1. MgCd₇S₆Se₂ (P3m1): HSEsol computed energy band gap 1.73 eV